First-principles data

Calculations on a neutral antimony monovacancy (site 2 of 2) in BaSb (P-62m) (Ba-rich limit, 36-atom supercell) with SG4 (remark: doubtful: it includes the strain energy of another functional's geometry) yield a defect formation energy of -0.52 eV.
With PBEsol, we obtain for a neutral rhodium monovacancy (next to 7 Ga, 6 Rh and 1 Sc) in ScRh6Ga5 (C2/m) (36-atom simulation cell, with respect to the elemental phases) a defect formation energy of 1.51 eV.
With PBEsol, we obtain for a neutral zinc monovacancy in Nb4Ru5Zn (P4/mmm) (40-atom simulation cell, with respect to the elemental phases) a defect formation energy of 1.99 eV.
Calculations on a neutral selenium-on-sulfur antisite in Cs4SSe (R-3m) (24-atom simulation cell, with respect to the elemental phases) with vdW-DF-cx (remark: doubtful: it includes the strain energy of another functional's geometry) yield a defect formation energy of 0.09 eV.
Calculations on a neutral Cu-on-Zn antisite (site 3 of 3) in MgLa2Cu3Zn4 (P-4m2) (30-atom cell, from the pure elements) with r2SCAN yield a defect formation energy of 0.27 eV.
Calculations on a neutral phosphorus monovacancy (site 1 of 3) in Al7P3As3Sb (Imm2) (28-atom simulation cell, with respect to the elemental phases) with r2SCAN yield a defect formation energy of 4.34 eV.
Calculations on a neutral tantalum-on-silicon antisite (site 7 of 7) in TaSi7C8 (Cm) (32-atom simulation cell, with respect to the elemental phases) with r2SCAN yield a defect formation energy of 2.78 eV.
With PET-OMat-S (machine-learned potential), we obtain for neutral nitrogen at an interstitial site in NpH3 (P-3m1) (H-rich limit, 48-atom supercell) a defect formation energy of -1.96 eV.